DFT results

According to DFT-r2SCAN, cleavage along a (111) plane decorated with Li interstitials in carbon (C) (Fd-3m, #227) (4.56 Li per nm² or 1 per 4 primitive cells of the plane, neutral cell, cut between atomic planes 1.54 Å apart) (remark: not checked against measurements) has a change in unrelaxed cleavage energy per Li atom with respect to the pristine crystal of -7.05 eV, an ideal cleavage strength (rigid separation) of 58.3 GPa and a relative change in peak traction with respect to the pure crystal of -45.5 %. According to PBEsol on rescaled r2SCAN geometries, brittle cleavage along a (100) sheet of Li solutes occupying Mo lattice sites in molybdenum (Mo) (Im-3m, #229) (2.52 Li per nm² or 1 per 4 primitive cells of the plane, neutral cell, cut between atomic planes 1.58 Å apart) (remark: not checked against measurements; may be of another magnetic state) has a change in unrelaxed cleavage energy per Li atom with respect to the pristine crystal of -2.56 eV, a maximum traction under rigid separation (estimated at the r2SCAN peak-traction opening) of 37.8 GPa and a relative shift of the maximum traction from the pure-crystal value, estimated at the opening of maximum traction in r2SCAN of -10.3 %.